amorphous TiO2 with 4.1 OH per nm², reaction O-H* + Si(nPr)(OMe)3 → O-Si(nPr)(OMe)2* + MeOH (Si(nPr)(OMe)3 = trimethoxy(propyl)silane), 1.46 nm² cell, gas at 10 Pa
functional: transition-state theory on optB88-vdW//r2SCAN+rVV10
remark: r2SCAN+rVV10 missed its lab check on sticking probabilities; one patch of a glass that a learned potential made; the saddle covers only part of the step; the saddle may be that of another motion
log10 of the net rate per site in s⁻¹ at 150 °C, for this reaction in the absence of competing ones: 4.2
log10 of the net rate per site in s⁻¹ at 250 °C, for this reaction in the absence of competing ones: 3.6
log10 of the net rate per site in s⁻¹ at 350 °C, for this reaction in the absence of competing ones: 2.5
log10 of the net rate per site in s⁻¹ at 450 °C, for this reaction in the absence of competing ones: 1.7

Cu(111) (clean surface), reaction Ru(EtCp)2 → C14H17Ru* + H* (by C-H scission; Ru(EtCp)2 = bis(ethylcyclopentadienyl)ruthenium) at a full inhibitor layer of 1-hexene (bound by BuCHCH2 → C6H11* + ½ H2; 2.7 per nm²), less one molecule per cell,, 1.48 nm² cell, gas at 10 Pa
functional: transition-state theory on optB88-vdW//r2SCAN+rVV10
remark: not checked against measurements; an unconfirmed saddle; assumes that the H is carried off; with estimated vibrations
log10 of the net rate per site in s⁻¹ at 150 °C, for this reaction in the absence of competing ones: -1.7
log10 of the net rate per site in s⁻¹ at 250 °C, for this reaction in the absence of competing ones: -0.3
log10 of the net rate per site in s⁻¹ at 350 °C, for this reaction in the absence of competing ones: -0.3

amorphous MoO3 with 4.1 OH per nm² (a model of molybdenum's native oxide), carrying the product of O-H* + Ru(EtCp)2 → O-Ru(EtCp)* + EtCpH, reaction Ru(EtCp)* + H2 → RuH(EtCp)* + H* (with that H on an atom that held the fragment), 1.46 nm² cell, gas at 10 Pa
functional: transition-state theory on r2SCAN+rVV10
remark: not checked against measurements; from a constrained structure, not a true saddle; its electronic state is in doubt; one patch of a glass that a learned potential made; the product can fall back, so it assumes a further step that takes 1 s; the reference surface relaxed to a lower form; with estimated vibrations
log10 of the net rate per site in s⁻¹ at 150 °C, for this reaction in the absence of competing ones: -8.7
log10 of the net rate per site in s⁻¹ at 250 °C, for this reaction in the absence of competing ones: -9.0
log10 of the net rate per site in s⁻¹ at 350 °C, for this reaction in the absence of competing ones: -9.2
log10 of the net rate per site in s⁻¹ at 450 °C, for this reaction in the absence of competing ones: -9.4

GaN(0001), with OH on three in four of the top Ga atoms and H2O on the rest, reaction MoF6 → MoF5* + F*, 1.05 nm² cell, gas at 10 Pa
functional: transition-state theory on ωB97M-V//r2SCAN+rVV10
remark: r2SCAN+rVV10 missed its lab check on sticking probabilities; includes a surface proton's move; other bonds change too; the polar slab has an unscreened field; the product can fall back, so it assumes a further step that takes 1 s; the saddle may be that of another motion; the slab has a lower form; with estimated vibrations
log10 of the net rate per site in s⁻¹ at 150 °C, for this reaction in the absence of competing ones: -1.9
log10 of the net rate per site in s⁻¹ at 250 °C, for this reaction in the absence of competing ones: 0.8
log10 of the net rate per site in s⁻¹ at 350 °C, for this reaction in the absence of competing ones: 0.4
log10 of the net rate per site in s⁻¹ at 450 °C, for this reaction in the absence of competing ones: -1.5